(001)-oriented monoclinic ZrO2 after surface hydroxylation (7.5 × 10¹⁴ OH/cm² in bridging sites), Zr atom (in C6H18N3Zr; bonded to 3 N, and to 3 O of the surface) of the adsorbed product of the step O-H* + Zr(NMe2)4 → O-Zr(NMe2)3* + HNMe2, surface coverage 0.93 nm⁻² by r2SCAN+rVV10 (remark: the product may have lower forms) → shortest bond length Zr-N 2.08 Å, longest bond length Zr-N 2.20 Å, shortest bond length Zr-O (to the surface) 2.16 Å, longest bond length Zr-O (to the surface) 2.28 Å, height above the adsorbate-free surface's top heavy atom 1.2 Å
hydroxylated (-111) surface of monoclinic HfO2 with 2.3 terminal and 2.3 bridging OH groups per nm², Zr atom (in C4H12N2Zr; bonded to 2 N, and to 4 O of the surface) of the adsorbed product of the step O-H* + O-Zr(NMe2)3* → (O)2Zr(NMe2)2* + HNMe2 (earlier: Zr(NMe2)4 binds at O-H and loses NMe2 as HNMe2), surface coverage 0.76 nm⁻² by r2SCAN+rVV10 (remark: the product may have lower forms) → shortest bond length Zr-N 2.04 Å, longest bond length Zr-N 2.28 Å, shortest bond length Zr-O (to the surface) 1.92 Å, longest bond length Zr-O (to the surface) 2.59 Å, height above the adsorbate-free surface's top heavy atom 0.5 Å
bare Ge(100) p(2×2) surface with tilted dimers, Zr atom (bonded to 4 N, and to 2 Ge of the surface) of intact adsorbed Zr(NMe2)4, surface coverage 0.78 nm⁻² by r2SCAN+rVV10 → shortest bond length Zr-N 2.05 Å, longest bond length Zr-N 2.37 Å, shortest bond length Zr-Ge (to the surface) 3.11 Å, longest bond length Zr-Ge (to the surface) 3.12 Å, height above the adsorbate-free surface's top heavy atom 1.9 Å